DFT results

[11̄0]-axis Σ11 (332) symmetric tilt CSL boundary with zinc solute atoms in body-centred cubic molybdenum, on Mo sites, solute coverage 1.07 atoms/nm² | r²SCAN | shortest Zn-Mo contact 2.54 angstrom | Bader charge on the zinc solute -0.39 e | change in grain boundary normal expansion with respect to the clean boundary -0.03 angstrom